Formula & System & Method & Remark & Result \\
\hline
clean Si(111)-2×2 with adatoms & band of the symmetric Si-H stretch of SiH2 bonded to two Si (one mode per cell) at the reacting site after the step Si2H6(g) → Si2H5* + H* (at an adatom and the nearest rest atom (bare Si and bare Si)), A$_{cell}$ = 1.5 nm² & PBEsol & not checked against measurements; the product may have lower forms; rough, from few k-points & infrared intensity (per cell, summed over both in-plane directions) 68 km/mol \\
α-cristobalite SiO$_{2}$(101) slab bearing 4.9 single silanols (≡Si-OH) per square nanometer of surface & band of the O-H stretch of hydrogen-bonded OH bonded to Si (the lower in wavenumber of 2 such; one mode per cell) at the reacting site after the step Hf-O-H* + SiCl4 → Hf-O-SiCl3* + HCl (earlier: HfCl4 binds at O-H and loses Cl as HCl, then H2O replaces the grafted group's Cl with OH, releasing HCl (three times)), A$_{cell}$ = 1.6 nm² & r²SCAN+rVV10 & not checked against measurements; the product may have lower forms & infrared intensity (per cell, field normal to the surface) 100 km/mol \\